Simulation summary

La4Se3S3 (space group Pmc21) was studied in r2SCAN+SOC, where its atomic volume equals 27 Å3/atom. Within DFT (PBEsol), MnGe (space group P213) (remark: without LO-TO splitting) is found to have a maximum zone-center phonon frequency (no LO-TO splitting) of 312 1/cm. Within r2SCAN meta-GGA, YIn₃N₄ (space group P4̄3m) is found to have a D_calc of 6.255 g cm⁻³, an avg. NN distance rNN of 2.186 angstrom, an a of 5.065 angstrom and a mean separation ⟨d⟩ between indium and its 4 closest neighbors of 2.178 angstrom. Sr₃Al₂MoO₉ (space group P3̄m1) was studied in r2SCAN+D3(BJ)-ATM, where its calculated band-gap energy equals 1.7 eV. Within r2SCAN meta-GGA, SrCaHg₄ (space group Cm) is found to have an atomic volume of 27 Å3/atom. Ga₃N₂As (space group P3m1) (+2% biaxial strain in the (10-10) plane, other dimensions held) was studied in HSEsol, where its calculated band-gap energy equals 0.0 eV. Within mBEEF, Ag₈B₃C (space group Pm3̄m) is found to have a DOS within ~0.4 eV of EF of 0.426 states/eV per atom. Sc₄CS₂ (space group Cmmm) was studied in SevenNet-l3i5 (machine-learned potential), where its lowest Γ-point phonon frequency excluding acoustic modes (imaginary reported as negative) equals 99.40 1/cm. AgCu₂SbTe₄ (space group I4̄2m) was studied in MACE-MPA-0 (machine-learned potential), where its lowest Γ-point phonon frequency excluding acoustic modes (imaginary reported as negative) equals 40.25 1/cm. LaPdAl₄Ge₂ (space group R3̄m) was studied in SevenNet-l3i5 (machine-learned potential) (remark: without LO-TO splitting), where its maximum zone-center phonon frequency (no LO-TO splitting) equals 285 1/cm. MgScCuPt (space group P4mm) was studied in rSCAN (remark: doubtful), where its ⟨vF⟩ equals 5.889 10⁵ m/s. Within r2SCAN meta-GGA, Pb₅C₃Ge₂ (space group I4̄m2) (remark: doubtful) is found to have a DOS within ~0.2 eV of EF of 0.140 states/eV per atom. Within DFT (PBEsol), WMo₃C₄ (space group Pmm2) is found to have an atomic volume of 10 Å3/atom. Within PET-OMat-S (machine-learned potential), anti-rutile Ti₂N (+0.75% uniaxial strain along [110]) is found to have an E(ε) − E(0) of 0.694 meV/atom and a uniaxial stress σ (positive in tension) of 1.962 GPa. Within DFT (PBEsol), Rb₂MnI₄ (space group I4/mmm) (-2.25% biaxial strain in the (001) plane) is found to have a net spin moment of 0.0 μ_B/atom. Within DFT (PBEsol), KRbTl2O2 (space group Cm) (-1.6% biaxial strain in the (010) plane) is found to have an E(ε) − E(0) of 1.903 meV/atom and a ⟨σ∥⟩ (tension positive) of -0.809 GPa.